PET-OMAD-S (machine-learned potential) run on 3R-LaCuO2 finished: shear modulus (VRH average) = 17.41 GPa, E_Hill = 49.72 GPa, elastic stiffness constant C11 = 147.3 GPa, elastic stiffness constant C12 = 108.0 GPa, elastic stiffness constant C13 = 83.90 GPa, elastic stiffness constant C33 = 190.5 GPa
DFT (PBEsol) run on InAlP2 (space group P-4m2), +1.6% uniaxial strain along [110] finished: volume = 22.9 Å³/atom